{"formula": "monoclinic Ga2O3", "case": "Cr interstitial (Cr_{i})", "xc": "r2SCAN", "distance from the Cr atom to its nearest neighbour, O (charge +4) [Å]": 1.80, "distance from the Cr atom to its nearest neighbour, O (charge +3) [Å]": 1.90, "distance from the Cr atom to its nearest neighbour, O (charge +1) [Å]": 1.89, "distance from the Cr atom to its nearest neighbour, O (charge 0) [Å]": 1.95}
{"formula": "zeta-Nb2O5", "case": "Cr incorporated on the Nb sublattice (Cr_{Nb})", "xc": "DD-RSH-CAM", "distance from the Cr atom to its nearest neighbour, O (charge +1) [Å]": 1.54, "displacement of the Cr atom from the lattice site (charge +1) [Å]": 0.09, "distance from the Cr atom to its nearest neighbour, O (charge 0) [Å]": 1.71, "displacement of the Cr atom from the lattice site (charge 0) [Å]": 0.23, "distance from the Cr atom to its nearest neighbour, O (charge -1) [Å]": 1.87, "displacement of the Cr atom from the lattice site (charge -1) [Å]": 0.21}
{"formula": "quartz (SiO2)", "sg": "P3221", "case": "Cr interstitial (Cr_{i})", "xc": "DD-RSH-CAM", "distance from the Cr atom to its nearest neighbour, O (charge +4) [Å]": 1.93, "distance from the Cr atom to its nearest neighbour, O (charge +3) [Å]": 1.93, "distance from the Cr atom to its nearest neighbour, O (charge +2) [Å]": 2.00, "distance from the Cr atom to its nearest neighbour, O (charge +1) [Å]": 2.11, "distance from the Cr atom to its nearest neighbour, O (charge 0) [Å]": 1.91, "distance from the Cr atom to its nearest neighbour, O (charge -1) [Å]": 2.24}
{"formula": "cubic SrTiO3", "sg": "Pm-3m", "case": "Cr on Sr's site", "xc": "HSE06", "distance from the Cr atom to its nearest neighbour, O (charge +3) [Å]": 1.51, "displacement of the Cr atom from the lattice site (charge +3) [Å]": 1.16, "distance from the Cr atom to its nearest neighbour, O (charge +1) [Å]": 1.87, "displacement of the Cr atom from the lattice site (charge +1) [Å]": 1.04, "distance from the Cr atom to its nearest neighbour, O (charge 0) [Å]": 2.10, "displacement of the Cr atom from the lattice site (charge 0) [Å]": 0.83}
{"formula": "orthorhombic ordered Hf0.5Zr0.5O2", "sg": "Cmmm", "case": "Cr interstitial (Cr_{i})", "xc": "r2SCAN", "remark": "this charge state isn't settled", "distance from the Cr atom to its nearest neighbour, O (charge +1) [Å]": 1.96}
{"formula": "alpha-quartz GeO2", "case": "Cr incorporated on the Ge sublattice (Cr_{Ge})", "xc": "DD-RSH-CAM", "distance from the Cr atom to its nearest neighbour, O (charge +2) [Å]": 1.59, "displacement of the Cr atom from the lattice site (charge +2) [Å]": 0.06, "distance from the Cr atom to its nearest neighbour, O (charge +1) [Å]": 1.65, "displacement of the Cr atom from the lattice site (charge +1) [Å]": 0.02, "distance from the Cr atom to its nearest neighbour, O (charge 0) [Å]": 1.73, "displacement of the Cr atom from the lattice site (charge 0) [Å]": 0.00}
{"formula": "sinoite (Si2ON2)", "case": "Cr incorporated on the Si sublattice (Cr_{Si})", "xc": "r2SCAN", "distance from the Cr atom to its nearest neighbour, O (charge +1) [Å]": 1.71, "displacement of the Cr atom from the lattice site (charge +1) [Å]": 0.04, "distance from the Cr atom to its nearest neighbour, O (charge 0) [Å]": 1.74, "displacement of the Cr atom from the lattice site (charge 0) [Å]": 0.10, "distance from the Cr atom to its nearest neighbour, O (charge -1) [Å]": 1.85, "displacement of the Cr atom from the lattice site (charge -1) [Å]": 0.21}
{"formula": "tetragonal HfO2", "sg": "P42/nmc", "case": "Cr incorporated on the Hf sublattice (Cr_{Hf})", "xc": "DD-RSH-CAM", "remark": "this charge state isn't settled", "distance from the Cr atom to its nearest neighbour, O (charge +2) [Å]": 1.62, "displacement of the Cr atom from the lattice site (charge +2) [Å]": 0.00, "distance from the Cr atom to its nearest neighbour, O (charge +1) [Å]": 1.70, "displacement of the Cr atom from the lattice site (charge +1) [Å]": 0.00, "distance from the Cr atom to its nearest neighbour, O (charge 0) [Å]": 1.80, "displacement of the Cr atom from the lattice site (charge 0) [Å]": 0.02}
{"formula": "cuprite (Cu2O)", "case": "Cr incorporated on the Cu sublattice (Cr_{Cu})", "xc": "r2SCAN", "distance from the Cr atom to its nearest neighbour, O (charge +1) [Å]": 1.94, "displacement of the Cr atom from the lattice site (charge +1) [Å]": 0.00, "distance from the Cr atom to its nearest neighbour, O (charge 0) [Å]": 1.95, "displacement of the Cr atom from the lattice site (charge 0) [Å]": 0.00}
{"formula": "rhombohedral Pb2ZrTiO6", "sg": "R3m", "case": "Cr incorporated on the Ti sublattice (Cr_{Ti})", "xc": "DD-RSH-CAM", "remark": "this charge state isn't settled", "distance from the Cr atom to its nearest neighbour, O (charge +1) [Å]": 1.83, "displacement of the Cr atom from the lattice site (charge +1) [Å]": 0.22, "distance from the Cr atom to its nearest neighbour, O (charge -1) [Å]": 2.00, "displacement of the Cr atom from the lattice site (charge -1) [Å]": 0.12}
{"formula": "hexagonal La2O3", "case": "Cr incorporated on the La sublattice (Cr_{La})", "xc": "DD-RSH-CAM", "distance from the Cr atom to its nearest neighbour, O (charge +3) [Å]": 1.60, "displacement of the Cr atom from the lattice site (charge +3) [Å]": 0.73, "distance from the Cr atom to its nearest neighbour, O (charge +2) [Å]": 1.64, "displacement of the Cr atom from the lattice site (charge +2) [Å]": 0.77, "distance from the Cr atom to its nearest neighbour, O (charge +1) [Å]": 1.76, "displacement of the Cr atom from the lattice site (charge +1) [Å]": 0.75}
{"formula": "B-Ta2O5", "case": "Cr incorporated on the Ta sublattice (Cr_{Ta})", "xc": "r2SCAN", "distance from the Cr atom to its nearest neighbour, O (charge +1) [Å]": 1.62, "displacement of the Cr atom from the lattice site (charge +1) [Å]": 0.04, "distance from the Cr atom to its nearest neighbour, O (charge -2) [Å]": 1.89, "displacement of the Cr atom from the lattice site (charge -2) [Å]": 0.13}